DFT results

[transition-state theory on r2SCAN+rVV10 (no better than guessing on published processes)] bare molybdenum(110) versus amorphous Ta2O5, OH coverage 4.7 nm⁻², initial uptake of MoCl5 after the inhibitor ethanol (100 Pa; a full layer wherever it stays), at 10 Pa precursor (remark: this method missed its lab check on sticking probabilities; first steps on ideal surfaces, not a film's selectivity; one patch of a glass that a learned potential made; the limits are for a further step that takes 1 s or no time; the slab has a lower form; this approach missed its lab check on selectivity; uptake on Mo(110) is rough; uptake on Ta2O5 is rough): minimum log10 ratio of the uptake rate on Mo(110) to that on Ta2O5 at 250 °C = 2.2, minimum log10 ratio of the uptake rate on Mo(110) to that on Ta2O5 at 400 °C = 2.6, upper bound of log_10(r_Mo(110)/r_Ta2O5), r = uptake rate, at 250 °C = 15.0, upper bound of log_10(r_Mo(110)/r_Ta2O5), r = uptake rate, at 400 °C = 15.5